DFT results

crystal & space group & theory & result & experiment \\
\hline
CsCoCl$_3$·2H$_2$O & No. 54 & r²SCAN+U & m*$_{DOS}$ (electrons) 20 m_e; effective conduction band density of states (300 K) 2.2e+21 cm⁻³; energy offset of the next same-spin conduction band 0.00 eV; effective mass of a hole (m*$_h$) 6.1 m_e; hole DOS effective mass 7.0 m_e; effective valence band density of states (300 K) 4.6e+20 cm⁻³ & - \\
Cs2BH4 & P21/m & r²SCAN+rVV10 & average partial charge on cesium by Bader partitioning 0.59 e; average partial charge on boron by Bader partitioning 1.79 e; average partial charge on hydrogen by Bader partitioning -0.68 e & - \\
AuAgPdFe & No. 99 & HSE06 & theoretical energy gap 0.0 eV & - \\
langbeinite-type K$_2$Mn$_2$S$_3$O$_{12}$ & - & r²SCAN+U & ⟨V$_{Bader}$⟩(K) 20.5 Å³; ⟨V$_{Bader}$⟩(Mn) 10.0 Å³; ⟨V$_{Bader}$⟩(S) 3.5 Å³; ⟨V$_{Bader}$⟩(O) 15.8 Å³ & - \\
NiCaBN & No. 129 & r²SCAN & imaginary part of the dielectric constant due to interband transitions at 3 eV 8.2; imaginary part of the dielectric constant due to interband transitions at 5 eV 4.2 & - \\
Ga$_2$ZnS$_4$ & No. 111 & r²SCAN & modulus of rigidity (G) 34.9 GPa; Young's modulus (Y) 87.2 GPa; Poisson ratio (ν) 0.25; density ρ 3.81 g/cm^3; bulk modulus (K) 58.0 GPa; universal anisotropy index A^U 1.0 & Ga2ZnS4 (phase not stated): density = 3.8 g/cm³ (defect chalcopyrite structure uncertain) \\
PaK$_3$Ge$_2$Te$_6$ & No. 12 & r²SCAN + SOC & VB spin splitting 0.00 meV; k-linear spin-splitting coefficient of the valence band 0.00 eV Å; conduction-band spin splitting 0.00 meV; spin-splitting coefficient α$_{CB}$ 0.00 eV Å & - \\
Ba$_3$GeTe$_4$ & No. 31 & r²SCAN+rVV10 & first-neighbor distance r(Ge–Te) 2.76 angstrom; first-neighbor distance r(Ba–Te) 3.43 angstrom & - \\
SnPd$_5$Si & No. 123 & r²SCAN & E$_{form}$ -0.6 eV atom⁻¹ & - \\
Pt$_4$Rh$_2$W & No. 12 & r²SCAN & ⟨ε$_2$^inter⟩ (800–2500 nm) 84 & - \\
Zn$_3$AuCu$_2$ & No. 65 & r²SCAN & DOS(E$_F$) (with SOC) 0.25 per eV per atom & - \\
Na3Y(CO3)3 & Ama2 & r²SCAN & modulus of rigidity (G) 33.4 GPa; Young's modulus (Y) 86.7 GPa; Poisson ratio (ν) 0.30; density ρ 2.98 g/cm^3; bulk modulus (K) 68.7 GPa; universal anisotropy index A^U 0.49 & - \\
HfLi$_2$S$_3$ & No. 12 & HSE06 & theoretical lowest direct bandgap 2.65 eV; theoretical electronic band gap E$_g$ with SOC included 2.54 eV; theoretical spin-orbit-corrected direct band-gap energy 2.65 eV & - \\
Ir$_3$K$_2$O$_9$ & No. 197 & r²SCAN & DOS(E$_F$) (with SOC) 0.33 per eV per atom; cohesive energy with SOC 4.44 eV atom⁻¹ & - \\
YLi$_3$Br$_6$ & No. 15 & r²SCAN+rVV10 shifted to the HSE06 gap & long-wavelength index of refraction 1.85; optical permittivity ε$_{opt}$ 3.41; index of refraction n for 589 nm light 1.88; double refraction at long wavelengths 0.016; birefringence at a wavelength of 589 nm 0.017; Abbe value 33 & - \\
Al$_4$Co$_3$Ti$_8$ & No. 115 & r²SCAN & intraband plasma frequency 1.80 eV; Fermi velocity v$_F$ (rms) 1.73 ×10⁵ m/s; bulk resistivity × electron mean free path 29.1 ×10⁻¹⁶ Ω m²; min. plasma freq. 1.06 eV; largest principal plasma frequency 2.07 eV; resistivity–mean free path product along the best axis 22.4 ×10⁻¹⁶ Ω m² & - \\